According to B3LYP-D4/C-PCM, the first intermediate along the pathway for aqueous Al–As cleavage by HF in AlAs modeled as the Al(OH)2(H2O)-AsH2 cluster (3 further explicit waters, etchant at 1 mol/L, a path on which the metal first binds the new group; at this point: with the bond whole and a new group other than water on the metal) has a Al-As distance (bond to the leaving group) of 2.445 Å, a Al-F distance (new bond) of 1.711 Å and an angle between the new bond and the bond to the leaving group of 113 degrees.
According to B3LYP-D4/C-PCM, the second transition state in the aqueous cleavage of the Al-As bond of AlCl2(H2O)-AsH2 (a cluster model of AlAs) by OH⁻ (3 further explicit waters, etchant at 1 mol/L, hydrolysis; at this point: H transfer) has a Al-As distance (bond to the leaving group) of 4.304 Å and a magnitude of the imaginary frequency of 763 cm-1.